[ωB97M-V//r2SCAN+rVV10] (-111) facet of monoclinic HfO2 bearing 2.3 terminal and 2.3 bridging hydroxyl (OH) groups per square nanometer, reaction Mo(CO)6 → MoC6O6* (in which the surface's O-H bond parts), 1.31 nm² cell (remark: r2SCAN+rVV10 missed its lab check on barriers): activation barrier relative to the adsorbed state = 0.81 eV, transition-state level, with the zero of energy at the separated reactants = -0.15 eV
[r2SCAN+rVV10] W (110), bare, reaction Mo(cht)(CO)3 → C10H7MoO3* + H* (by C-H scission; Mo(cht)(CO)3 = tricarbonyl(cycloheptatriene)molybdenum) at a full inhibitor layer of butanethiol (bound by BuSH → C4H9S* + ½ H2; 6.1 per nm²), 1.48 nm² cell (remark: not checked against measurements; from a constrained structure, not a true saddle; its electronic state is in doubt; the inhibitors move aside, over an unknown barrier): activation barrier relative to the adsorbed state = 7.17 eV
[rev-vdW-DF2//r2SCAN+rVV10] amorphous Si3N4 with 4.3 NH2 and 4.3 NH per nm², reaction C8H18O3P* + H2O → OctPO3H2 + OH* at a full inhibitor layer of octylphosphonic acid (bound by OctPO3H2 + NH2* → PC8H18O3* + NH3; 4.3 per nm²), 1.16 nm² cell (remark: r2SCAN+rVV10 missed its lab check on layers' densities and losses; its edge-sharing tetrahedra may be unusually reactive; one patch of a glass that a learned potential made; the slab has a lower form): activation barrier relative to the adsorbed state = 1.05 eV, transition-state level, with the zero of energy at the separated reactants = 0.98 eV, reaction energy before product desorption, relative to the separated reactants = 0.10 eV, ΔEr for non-interacting reactants going to non-interacting products = 1.85 eV, energy of desorption of the volatile product = 1.75 eV
[optB88-vdW//r2SCAN+rVV10] amorphous-like RuO2 layer on Ru(0001) with 3.8 surface OH per nm² (modelling Ru's native oxide), reaction Ru(EtCp)2 → C14H17Ru* + H* (by C-H scission; Ru(EtCp)2 = bis(ethylcyclopentadienyl)ruthenium), 1.57 nm² cell (remark: r2SCAN+rVV10 missed its lab check on barriers; an approximate top, which may be no true saddle; its electronic state is in doubt; one patch of a glass that a learned potential made): activation barrier relative to the adsorbed state = 0.79 eV, transition-state level, with the zero of energy at the separated reactants = -0.53 eV
[r2SCAN+rVV10] amorphous SiO2 with 4.1 OH per nm², reaction C2F3O2* + H2 → CF3COOH + H* at a full inhibitor layer of CF3COOH (bound by CF3COOH + OH* → C2O2F3* + H2O; 3.4 per nm²), 1.45 nm² cell (remark: this method missed its lab check on layers' densities and losses; one patch of a glass that a learned potential made; the slab has a lower form): activation barrier relative to the adsorbed state = 1.86 eV, transition-state level, with the zero of energy at the separated reactants = 1.77 eV, reaction energy before product desorption, relative to the separated reactants = 0.54 eV, ΔEr for non-interacting reactants going to non-interacting products = 1.09 eV, energy of desorption of the volatile product = 0.55 eV
[optB88-vdW//r2SCAN+rVV10] hydrogen-terminated silicon (110) surface with one H atom on each topmost Si, reaction Ru(tmm)(CO)3 → Ru(tmm)(CO)2* + CO (Ru(tmm)(CO)3 = tricarbonyl(trimethylenemethane)ruthenium), 1.25 nm² cell (remark: r2SCAN+rVV10 missed its lab check on barriers): activation barrier relative to the adsorbed state = 1.70 eV, transition-state level, with the zero of energy at the separated reactants = 1.20 eV
[HSE06-D3(BJ)//r2SCAN+rVV10] H-covered Si0.5Ge0.5(100)-(2×1) in which both atoms of every dimer carry one H each, reaction Si-H* + SiH3Cl → Si-SiH3* + HCl, 1.22 nm² cell (remark: r2SCAN+rVV10 missed its lab check on barriers; one random arrangement of the alloy): activation barrier relative to the adsorbed state = 1.81 eV, transition-state level, with the zero of energy at the separated reactants = 1.41 eV
[r2SCAN+rVV10] bare TiN(100) surface, reaction Mo(CO)6 → Mo(CO)5* + CO* at a full inhibitor layer of 2,2,6,6-tetramethyl-3,5-heptanedione (enol) (bound by Hthd → C11H19O2* + ½ H2; 1.7 per nm²), 1.78 nm² cell (remark: not checked against measurements; an unconfirmed saddle; its electronic state is in doubt): activation barrier relative to the adsorbed state = 0.53 eV
[r2SCAN+rVV10] Cu (111), bare, reaction C8H18O3P* + H2O → OctPO3H2 + OH* at a full inhibitor layer of octylphosphonic acid (bound by OctPO3H2 → PC8H18O3* + ½ H2; 5.4 per nm²), 1.48 nm² cell (remark: this method missed its lab check on layers' densities and losses; a higher saddle may lie on the way; an unconfirmed saddle; includes a rearrangement of the surface; other bonds change too): activation barrier relative to the adsorbed state = 0.69 eV
[HSE06-D3(BJ)//r2SCAN+rVV10] amorphous MoO3, OH coverage 4.1 nm⁻² (native MoOx model), reaction C4H12NOSi* + H2O → C4H13NOSi + OH* at a full inhibitor layer of bis(dimethylamino)dimethylsilane (bound by SiMe2(NMe2)2 + H* → SiC4H12N* + C2H7N; 2.0 per nm²), 1.46 nm² cell (remark: r2SCAN+rVV10 missed its lab check on layers' densities and losses; from a constrained structure, not a true saddle; one patch of a glass that a learned potential made): activation barrier relative to the adsorbed state = 1.85 eV, transition-state level, with the zero of energy at the separated reactants = 1.03 eV